First-principles data

1. Pd4Al in P213, (001) surface, 13.2 Å film: DFT (LDA) calculated band gap 0.00 eV
2. AgTa₈ in I4/mmm, no. 139: DFT-HSE06 calculated band gap 0.00 eV
3. AgNRhSr₂ in P4/mmm, no. 123: DFT-HSE06 calculated band gap 0.00 eV
4. Cl₂HRb₃ in P3̄m1, no. 164, (101̄0) facet, 11.7 Å slab: DFT-r2SCAN calculated band gap 3.10 eV